Simulation summary

Hg5SSe2Te2 (space group Imm2), on the lattice of Cd5SSe2Te2; r2SCAN; ⟨dNN⟩: 2.678 angstrom; mean distance d_avg of the 4 nearest atoms from the Hg site: 2.710 angstrom